Within DFT-HSE06, the (Zr_Hf–Sc_Hf) defect complex in baddeleyite-type hafnium dioxide (charge +1, spin 1, about C1 symmetry, nucleus: O with 1 Sc at 2.16 Å and 2 Hf at 2.16 to 2.23 Å, with the most spin) is found to have a spin-up minus spin-down p occupation in the atom's PAW sphere of 0.656 electrons.
Within DFT-HSE06, the (Mg_Al–C_O) defect complex in α-aluminium oxide (R-3c, No. 167) (charge -1, spin 1, about C1 symmetry, nucleus: O with 4 Al at 1.85 to 2.00 Å, 2.66 Å from the atom with the most spin) is found to have a spin-up minus spin-down p occupation in the atom's PAW sphere of 0.032 electrons.